monoclinic ZrO2, Cl_O-Hf_Zr complex, charge 0, spin 1/2, on the O site with 3 Zr at a mean 2.09 Å, about C1 symmetry, nucleus: Zr with 7 O at 2.03 to 2.32 Å, 4.02 Å from the atom with the most spin; DD-PBE0 on HSE06 geometries (remark: not checked against measurements); C_Q(⁹¹Zr): -26.9 MHz